r2SCAN run on V4CrOs (P3m1) finished: volume = 12.9 Å³ per atom
r2SCAN run on monoclinic Al4CdAs4S (Cm), (001) slab finished: γ_surf = 0.79 J m⁻²